Simulation summary

- BaCaSbBr (space group R3̄m): PBEsol computed band-gap energy 1.92 eV
- NaIF2 (space group P63/mmc): r2SCAN (remark: without LO-TO splitting) ω_max(Γ) 470 1/cm
- ordered In₂.₅Ga₀.₅S₄ (space group I4̄), +2% strain applied along the [110] axis: HSE06 mean atomic volume 23.7 Å^3/atom
- K2Tl3InI6 (space group C2): r²SCAN+SOC (remark: doubtful) hole conductivity effective mass (directional harmonic mean) 0.696 m0